Formula	Space group	System	Theory	Remark	Result
rhombohedral CdBiO₃	No. 146	wavelength: 430, thickness: 400, diameter: 20, bias: 0.8, gap: HSE06, bands: semilocal	a photodiode's simulation (drift-diffusion, with HSE06's gap and AMSET on r2SCAN's bands)	-	photodiode 3 dB bandwidth 9.38 GHz; QE (λ = 430 nm) 95 %; product of 3 dB bandwidth and QE 8.90 GHz; photodiode saturation current density 3361.4 A/cm²
rhombohedral SrBaO₂	No. 166	wavelength: 248, thickness: 2000, diameter: 80, bias: 5, gap: HSE06, bands: semilocal	a photodiode's simulation (drift-diffusion, with HSE06's gap and AMSET on r2SCAN's bands)	-	photodiode 3 dB bandwidth 2.34 GHz; QE (λ = 248 nm) 100 %; product of 3 dB bandwidth and QE 2.34 GHz; photodiode saturation current density 459.7 A/cm²
monoclinic AlLiSi₂N₄	No. 7	wavelength: 193, thickness: 2000, diameter: 80, bias: 5, gap: HSE06, bands: semilocal	a photodiode's simulation (drift-diffusion, with HSE06's gap and AMSET on r2SCAN's bands)	-	photodiode 3 dB bandwidth 6.23 GHz; QE (λ = 193 nm) 1 %; product of 3 dB bandwidth and QE 0.07 GHz; photodiode saturation current density 906.8 A/cm²
tetragonal AlMg₂CuTe₄	No. 82	wavelength: 355, thickness: 2000, diameter: 80, bias: 5, gap: HSE06, bands: hse06	a photodiode's simulation (drift-diffusion, with HSE06's gap and carriers and r2SCAN+rVV10's spectrum)	-	photodiode 3 dB bandwidth 12.92 GHz; QE (λ = 355 nm) 100 %; product of 3 dB bandwidth and QE 12.92 GHz; photodiode saturation current density 862.1 A/cm²
trigonal HfCaTeO₆	No. 149	wavelength: 193, thickness: 2000, diameter: 80, bias: 5, gap: HSE06, bands: semilocal	a photodiode's simulation (drift-diffusion, with HSE06's gap and AMSET on r2SCAN's bands)	-	photodiode 3 dB bandwidth 3.28 GHz; QE (λ = 193 nm) 100 %; product of 3 dB bandwidth and QE 3.28 GHz; photodiode saturation current density 271.8 A/cm²
Ba3CaMg5Bi6	P31m	wavelength: 980, thickness: 1000, diameter: 20, bias: 1, gap: HSE06, bands: hse06	a photodiode's simulation (drift-diffusion, with HSE06's gap and carriers and r2SCAN's spectrum)	-	photodiode 3 dB bandwidth 19.51 GHz; QE (λ = 980 nm) 95 %; product of 3 dB bandwidth and QE 18.46 GHz; photodiode saturation current density 1619.3 A/cm²
tetragonal AlGaHgGeAs₄	No. 82	wavelength: 940, thickness: 600, diameter: 5, bias: 1.2, gap: G0W0, bands: hse06	a photodiode's simulation (drift-diffusion, with G0W0's gap, HSE06's carriers and r2SCAN's spectrum)	-	photodiode 3 dB bandwidth 70.02 GHz; QE (λ = 940 nm) 83 %; product of 3 dB bandwidth and QE 58.38 GHz; photodiode saturation current density 26201.2 A/cm²
tetragonal MgRb₂H₄	No. 139	wavelength: 248, thickness: 2000, diameter: 50, bias: 3, gap: HSE06, bands: semilocal, shift: 0.27	a photodiode's simulation (drift-diffusion from r2SCAN and HSE06, with an input set by hand)	with an input set by hand	photodiode 3 dB bandwidth 13.01 GHz; QE (λ = 248 nm) 100 %; product of 3 dB bandwidth and QE 13.01 GHz; photodiode saturation current density 836.9 A/cm²
monoclinic YSbO₄	No. 13	wavelength: 193, thickness: 1000, diameter: 30, bias: 2, gap: HSE06, bands: semilocal	a photodiode's simulation (drift-diffusion, with HSE06's gap and AMSET on r2SCAN's bands)	-	photodiode 3 dB bandwidth 11.16 GHz; QE (λ = 193 nm) 100 %; product of 3 dB bandwidth and QE 11.16 GHz; photodiode saturation current density 1701.5 A/cm²
orthorhombic lanthanum indate	-	wavelength: 213, thickness: 1200, diameter: 40, bias: 3, gap: HSE06, bands: semilocal	a photodiode's simulation (drift-diffusion, with HSE06's gap and AMSET on r2SCAN's bands)	-	photodiode 3 dB bandwidth 7.35 GHz; QE (λ = 213 nm) 100 %; product of 3 dB bandwidth and QE 7.35 GHz; photodiode saturation current density 1791.2 A/cm²
BeIrSbTe2	Pca21	wavelength: 430, thickness: 500, diameter: 20, bias: 1.2, gap: HSE06, bands: semilocal	a photodiode's simulation (drift-diffusion, with HSE06's gap and AMSET on r2SCAN's bands)	-	photodiode 3 dB bandwidth 16.58 GHz; QE (λ = 430 nm) 100 %; product of 3 dB bandwidth and QE 16.58 GHz; photodiode saturation current density 2518.5 A/cm²
NaMgH3	Pnma	wavelength: 193, thickness: 2000, diameter: 80, bias: 5, gap: HSE06, bands: semilocal	a photodiode's simulation (drift-diffusion, with HSE06's gap and AMSET on r2SCAN's bands)	-	photodiode 3 dB bandwidth 5.47 GHz; QE (λ = 193 nm) 100 %; product of 3 dB bandwidth and QE 5.47 GHz; photodiode saturation current density 441.2 A/cm²
cubic Sn₂K₂O₃	No. 199	wavelength: 580, thickness: 600, diameter: 10, bias: 0.5, gap: HSE06, bands: semilocal	a photodiode's simulation (drift-diffusion, with HSE06's gap and AMSET on r2SCAN's bands)	-	photodiode 3 dB bandwidth 22.36 GHz; QE (λ = 580 nm) 91 %; product of 3 dB bandwidth and QE 20.37 GHz; photodiode saturation current density 3755.1 A/cm²
hexagonal NbRbS₂	No. 194	wavelength: 850, thickness: 1500, diameter: 20, bias: 2, gap: HSE06, bands: hse06	a photodiode's simulation (drift-diffusion, with HSE06's gap and carriers and r2SCAN+rVV10's spectrum)	for evenly absorbed light, since the calculation absorbs none	photodiode 3 dB bandwidth 5.16 GHz; photodiode saturation current density 862.1 A/cm²
orthorhombic Al₂GaTlAs₄	No. 31	-	a photodiode's simulation (drift-diffusion, with HSE06's gap and AMSET on r2SCAN's bands)	-	photodiode 3 dB bandwidth 41.01 GHz; product of 3 dB bandwidth and QE 39.26 GHz; photodiode saturation current density 6373.8 A/cm²; QE (λ = 630 nm) 96 %
hexagonal quicklime (CaO)	No. 194	wavelength: 193, thickness: 2000, diameter: 50, bias: 3, gap: HSE06, bands: semilocal	a photodiode's simulation (drift-diffusion, with HSE06's gap and AMSET on r2SCAN's bands)	-	photodiode 3 dB bandwidth 6.55 GHz; QE (λ = 193 nm) 100 %; product of 3 dB bandwidth and QE 6.55 GHz; photodiode saturation current density 372.4 A/cm²